Computed values

diamond-cubic Ge in Fd3̄m, No. 227, substitutional chromium dopant (CrGe), at the measured lattice, charge -1, spin 3/2, about C3v symmetry, nucleus: Ge with 4 Ge at 2.43 to 2.45 Å, 6.12 Å from the atom with the most spin, mean of 3 alike by r²SCAN on HSE06 geometries (remark: may be spin-contaminated; sensitive to the k-mesh; the isotropic part lacks core polarization) → isotropic ⁷³Ge hyperfine coupling a -3.47 MHz, axial ⁷³Ge hyperfine coupling b (A∥ = a + 2b) -0.06 MHz